Computed values

formula & case & functional & shortest O(adsorbate)-Hf(surface) bond length [Å] & shortest Si(adsorbate)-O(surface) bond length [Å] & d$_{min}$(H···O) for O-H···O hydrogen bonds donated by the surface [Å] & largest change in d(Si–O) from the free to the adsorbed molecule [Å] & largest change in d(Si–C) from the free to the adsorbed molecule [Å] \\
\hline
Si(nPr)(OMe)3 adsorbed on hydroxylated monoclinic HfO2(-111), with 2.3 terminal OH and 2.3 bridging OH per nm² & molecular adsorption, coverage 0.76 nm⁻² & r2SCAN+rVV10 & 2.14 & 1.73 & 1.64 & 0.221 & 0.039 \\